Simulation summary

Crystal, Space group, System, Theory, Remark, Result
orthorhombic La4PdSn3, Pmm2, "neutral tin on the lanthanum site (Sn_La) (next to 2 La, 2 Pd and 5 Sn), simulation box of 32 atoms", DFT-HSE06, -, electronic density of states near the Fermi level (within about 0.4 eV) 0.651 states/eV per atom
rhombohedral Fe6Co(0001) slab, R-3m, 17.0 Å thin film, DFT-HSE06, doubtful: it includes the strain energy of another functional's geometry, E_surf 2.56 J/m2
orthorhombic CrFeIr2, Pmm2, -, OFR2, -, electronic density of states near the Fermi level (within about 0.4 eV) 0.955 states/eV per atom
monoclinic TaNb4Si3, C2/c, "neutral tantalum on the niobium site (Ta_Nb), vs. pure elements, 32 atoms/cell", r²SCAN+SOC, doubtful: it includes the strain energy of another functional's geometry, E_f 0.14 eV
Ca5Mg4Y, P4/mmm, -, r²SCAN+D3(BJ)-ATM, -, electronic density of states near the Fermi level (within about 0.4 eV) 1.009 states/eV per atom
monoclinic La4PdPS2, P2/m, -, BLYP, -, E_form -1.73 eV per atom
USn3, P4/mmm, "neutral Sn vacancy (site 1 of 2), 32-atom cell", DFT-PBEsol, -, electronic density of states near the Fermi level (within about 0.4 eV) 1.735 states/eV per atom; M_tot per cell 0.000 μ_B; maximum local spin moment 1.846 μ_B
hexagonal SnAt2, P6_3mc, "ultrathin sheet, layer count 2", N12-SX, -, E_vac − E_CBM 3.52 eV